{"compound": "monoclinic Cs1 Hf1 I1 O6", "space_group": "P2/c", "method": "r2SCAN+rVV10", "calculated band gap [eV]": 1.75}